Computed values

With r²SCAN, we obtain for the sodium scandium sulfide NaSc4S5 (Immm, No. 71) a bulk modulus of 89 GPa.
Calculations on TaCuAl (Amm2, #38) with r²SCAN yield a bulk modulus of 184 GPa.
With r²SCAN, we obtain for PbGe$_7$O$_{16}$ (Immm, #71) a bulk modulus of 228 GPa.
Calculations on Na2Ni7O14 (P-1) with r2SCAN+U yield a bulk modulus of 68 GPa.
Calculations on Sb4Te3Se3 (R3m) with r2SCAN+rVV10 yield a bulk modulus of 33 GPa.
Calculations on Cu$_2$GaAlTe$_4$ (I$\bar{4}$2m, #121) with r2SCAN+rVV10 yield a bulk modulus of 59 GPa.
With r2SCAN+rVV10, we obtain for CuSbS3 (R-3) a bulk modulus of 45 GPa.
With r²SCAN, we obtain for ThPdSi (P6$_3$mc, #186) a bulk modulus of 128 GPa.
With r²SCAN, we obtain for UMoC$_2$ (Pnma, #62) a bulk modulus of 246 GPa.
With r2SCAN+U, we obtain for CaNi(SO4)2 (C2/m) a bulk modulus of 70 GPa.
With r²SCAN, we obtain for TiMoAl$_6$ (P4/mmm, #123) a bulk modulus of 134 GPa.
Calculations on Mg$_2$V$_2$O$_7$ (P$\bar{1}$, #2) with r²SCAN yield a bulk modulus of 96 GPa.
With r²SCAN, we obtain for Er2(SeO3)3 (P-1) a bulk modulus of 50 GPa.
With r²SCAN, we obtain for Lu$_8$NiGe$_3$O$_{20}$ (P1, #1) a bulk modulus of 83 GPa.
With r2SCAN+rVV10, we obtain for PtSe (R$\bar{3}$m, #166) a bulk modulus of 72 GPa.
With r²SCAN, we obtain for the cerium cobalt germanide CeCo2Ge2 (I4/mmm, No. 139) a bulk modulus of 111 GPa.
Calculations on RhPd$_7$ (R$\bar{3}$m, #166) with r²SCAN yield a bulk modulus of 187 GPa.
Calculations on InSbO3 (Pna21) with r²SCAN yield a bulk modulus of 104 GPa.
Calculations on Pm$_2$InTe (Cmcm, #63) with r²SCAN yield a bulk modulus of 60 GPa.
With r2SCAN+U+rVV10, we obtain for Cu$_2$RuO$_5$ (I4mm, #107) a bulk modulus of 41 GPa.
With r²SCAN, we obtain for K$_2$BrCl (R$\bar{3}$m, #166) a bulk modulus of 17 GPa.
With r²SCAN, we obtain for Hf$_4$TiN$_6$ (Cmcm, #63) a bulk modulus of 236 GPa.
With r2SCAN+rVV10, we obtain for PbZnF6 (R-3) a bulk modulus of 37 GPa.
Calculations on Mg$_4$NiO$_4$(OH)$_2$ (P$\bar{3}$, #147) with r2SCAN+U+rVV10 yield a bulk modulus of 93 GPa.
Calculations on Zn$_5$Te$_4$Se (Imm2, #44) with r2SCAN+rVV10 yield a bulk modulus of 55 GPa.
Calculations on YAlSe$_3$ (P2$_1$/c, #14) with r2SCAN+rVV10 yield a bulk modulus of 43 GPa.
Calculations on Ag$_2$MgSnTe$_4$ (I$\bar{4}$, #82) with r²SCAN yield a bulk modulus of 40 GPa.
Calculations on Hf$_3$CS$_3$ (P2$_1$/m, #11) with r²SCAN yield a bulk modulus of 98 GPa.
Calculations on Gd$_2$VO$_4$(AsO$_4$) (I$\bar{4}$m2, #119) with r²SCAN yield a bulk modulus of 134 GPa.
Calculations on Ba$_4$AuSn$_{11}$O$_{16}$ (P1, #1) with r²SCAN yield a bulk modulus of 32 GPa.
With r²SCAN, we obtain for InZr$_7$N$_8$ (Fm$\bar{3}$m, #225) a bulk modulus of 251 GPa.
Calculations on BaSr$_2$Br$_6$ (P$\bar{3}$1m, #162) with r2SCAN+rVV10 yield a bulk modulus of 21 GPa.